Simulation summary

As measured, SiSeS (phase not stated) has a density of 2.67 g/cm³ (orthorhombic, shock-synthesised, X-ray density).
Q: What does r2SCAN+rVV10 give for SiSeS (P21/c)?
A: The G-modulus is 9.4 GPa, the modulus of elasticity in tension is 23.9 GPa, the Poisson's ratio ν is 0.27, the calculated density is 3.08 g/cm^3, the B is 15.4 GPa and the universal anisotropy factor A_U is 7.1.